{"formula": "diamond cubic Si", "sg": "Fd-3m", "case": "Sb_Si-Cl_i, charge 0, C1 symmetry, local vibrational mode: the only one", "xc": "r²SCAN", "remark": "may depend on the cell's size and k-points", "isotope shift of the harmonic wavenumber (³⁷Cl in place of ³⁵Cl at the defect's Cl) [cm-1]": -1.8}
{"formula": "4H-CSi", "case": "N_i-N_i, 4H polytype, charge 0, C1 symmetry, local vibrational mode: the 4th highest of 5 found about its light atoms", "xc": "r²SCAN", "remark": "may lie within the host's longitudinal optical band", "Δω_harm (¹⁴N → ¹⁵N at both defect N sites) [cm-1]": -4.0}